First-principles data

According to DFT-LDA, a neutral H interstitial in CaMgIn in I4/mmm (30-atom cell) has a density of states within about 0.4 eV of the Fermi level of 0.618 states/eV per atom.
According to r2SCAN meta-GGA, a Cu-for-Au substitution in rhombohedral Ca3Pd8Au in R3m (1 of 4 replaced) has a density of states within about 0.4 eV of the Fermi level of 0.512 states/eV per atom.
At the HSE06 hybrid DFT level, a Sn-for-Si substitution (3-fold site) in trigonal Yb3Si5 in P31m (1 of 15 replaced) shows a density of states within about 0.4 eV of the Fermi level of 0.348 states/eV per atom.
At the r2SCAN meta-GGA level, Mo5Al3 in I4/mcm shows a density of states within about 0.4 eV of the Fermi level of 0.569 states/eV per atom.
According to LAK, orthorhombic HfWTi2O8 in Cmmm has a density of states within about 0.4 eV of the Fermi level of 0.544 states/eV per atom.
At the HSE06 hybrid DFT level, Pb substituting for Al in MnAl in P4/mmm (1 in 16) shows a density of states within about 0.4 eV of the Fermi level of 0.435 states/eV per atom, a spin polarisation near the Fermi level of -48.24 %, a net spin moment of the cell of 53.46 μB and a largest spin moment on one atom of 3.561 μB.
At the r2SCAN meta-GGA level, C substituting for N in Y2SnN in P63/mmc (1 in 8) shows a density of states within about 0.4 eV of the Fermi level of 0.336 states/eV per atom.
At the HSE06 hybrid DFT level, the neutral Y vacancy in orthorhombic LaYRu2Zn in Imm2 (30-atom supercell) shows a density of states within about 0.4 eV of the Fermi level of 0.470 states/eV per atom.
At the r2SCAN meta-GGA level, Mg substituting for Al in B2 NiAl in Pm-3m (1 in 16) shows a density of states within about 0.4 eV of the Fermi level of 0.441 states/eV per atom.
According to SOGGA11, a Ge-for-Si substitution in tetragonal Rh2AgSi in P4/mmm (1 of 8 replaced) has a density of states within about 0.4 eV of the Fermi level of 0.490 states/eV per atom.
According to GFN1-xTB (tight binding), monoclinic InB5P3As3 in Cm (remark: doubtful: it relaxed to a cell whose proportions differ from the given one's by over 8%) has a density of states within about 0.4 eV of the Fermi level of 0.224 states/eV per atom.
At the DFT (PBEsol) level, the neutral Y vacancy in tetragonal Y2Co3AlGe4 in P-4m2 (30-atom supercell) shows a density of states within about 0.4 eV of the Fermi level of 0.731 states/eV per atom, a net spin moment of the cell of 0.000 μB and a largest spin moment on one atom of 0.000 μB.
At the r2SCAN meta-GGA level, a Pt-for-Ta substitution (site 2 of 2) in orthorhombic TaIr in Pmma (1 of 12 replaced) shows a density of states within about 0.4 eV of the Fermi level of 0.656 states/eV per atom.
According to r2SCAN meta-GGA, a Cd-for-Mg substitution (site 1 of 4) in tetragonal Mg9In2Sn in P4/mmm (1 of 36 replaced) has a density of states within about 0.4 eV of the Fermi level of 0.377 states/eV per atom.
At the HSE06 hybrid DFT level, a neutral Ge vacancy (site 10 of 13) in SnGe13C2 in Cm (48-atom cell) shows a density of states within about 0.4 eV of the Fermi level of 0.118 states/eV per atom.
At the DFT (PBEsol) level, a neutral Y interstitial in Y6NiIn2 in P-62m (27-atom cell) shows a density of states within about 0.4 eV of the Fermi level of 1.178 states/eV per atom.
At the r2SCAN meta-GGA level, an Au substitutional in bct indium metal (1 of 32 replaced) shows a density of states within about 0.4 eV of the Fermi level of 0.416 states/eV per atom.
At the r2SCAN meta-GGA level, Ga substituting for In (site 1 of 2) in InSb-IV in Cmcm (1 in 12) (remark: doubtful) shows a density of states within about 0.4 eV of the Fermi level of 0.311 states/eV per atom.
At the r2SCAN meta-GGA level, an Ir-for-Co substitution in L21 FeCo2Ge (1 of 16 replaced) (remark: doubtful: the average over energy may be far from the value at the Fermi level itself, and can even change the other way) shows a density of states within about 0.4 eV of the Fermi level of 0.301 states/eV per atom and a spin polarisation near the Fermi level of 0.72 %.
At the MS-B86bl level, rhombohedral Sc4Pd2NiZn in R-3m shows a density of states within about 0.4 eV of the Fermi level of 0.670 states/eV per atom.
According to HSEsol, an In-for-Au substitution in tetragonal Pd2Au2Bi in P4/mbm (1 of 12 replaced) has a density of states within about 0.4 eV of the Fermi level of 0.322 states/eV per atom.
At the TASK level, a neutral H interstitial in Zr3In2Al in P4/mmm (24-atom cell) shows a density of states within about 0.4 eV of the Fermi level of 0.503 states/eV per atom.
According to rMS-RPBEl, a Pd-for-Rh substitution (next to 6 Rh and 6 Ru) in trigonal Ru3RhPt in P3m1 (25% Pd substitution) has a density of states within about 0.4 eV of the Fermi level of 1.061 states/eV per atom.
At the r2SCAN meta-GGA level, a neutral Ir-on-Al antisite in TaIrAl in P-62m (27-atom cell) shows a density of states within about 0.4 eV of the Fermi level of 0.390 states/eV per atom.